## Co2AgCu (Cm), (010) surface, 7.7 Å film
PW91 results
work function: 4.3 eV

## Ti2CN (R-3m), (11-20) surface, 4.5 Å film
vdW-DF results
work function: 3.6 eV

## LaYTe6 (lanthanum yttrium telluride), isolated sheet
AM05 results
work function: 5.0 eV

## PtCdPb intermetallic (No. 216), (110) slab, slab thickness = 6.9 Å
PBEsol results
work function: 4.3 eV

## RuCuAl4 intermetallic (No. 97), (100) slab, slab thickness = 8.9 Å
r²SCAN results
work function: 4.4 eV

## W2Ni intermetallic (No. 139), (001) slab, slab thickness = 8.3 Å
PBE results
work function: 3.8 eV

## Co2NiSi6 (Immm), (001) surface, 11.2 Å film
PBE results
work function: 4.9 eV

## RuNi2Si6 (I4/mmm), (100) surface, 7.8 Å film
PBEsol results
work function: 4.9 eV

## ordered W0.5Mo0.5Te2 (No. 6), isolated sheet, 1 monolayer
PBE+D3(BJ) results
work function: 4.4 eV

## Ag2Cu3Al5 intermetallic (No. 12), (010) slab, slab thickness = 4.1 Å
revPBE+D3(BJ) results
work function: 4.3 eV

## RhAl3 intermetallic (No. 123), (110) slab, slab thickness = 6.1 Å
PBE results
work function: 4.5 eV

## SnCuO2 (tin copper oxide) (No. 99), isolated sheet, 1 monolayer
PBE+D3(BJ) results
remark: doubtful
work function: 5.2 eV

## FeCoNi intermetallic (No. 10), (001) slab, slab thickness = 18.4 Å
PBE results
work function: 4.9 eV

## AlCu (R-3m), (11-20) surface, 8.3 Å film
r²SCAN results
work function: 4.5 eV

## TaSnSe4 (tantalum tin selenide) (No. 10), isolated sheet, 1 monolayer
LDA results
work function: 5.6 eV

## RhPd intermetallic (No. 123), (110) slab, slab thickness = 11.5 Å
PBE results
work function: 5.1 eV